MgHgS2 [I-42d] / GAM / average volume per atom 25.3 Å³ per atom
Cs4HCl2Br [P2/m] / PET-OMAD-S+D3(BJ) (machine-learned potential) / average volume per atom 38.4 Å³ per atom
LaLuIr4B4N2 [Cmmm] / r²SCAN / average volume per atom 12.4 Å³ per atom
ordered Hg0.8Zn0.2Se0.4Te0.6 [R3m], biaxially strained by -3% in the (11-20) plane / GAM / average volume per atom 34.1 Å³ per atom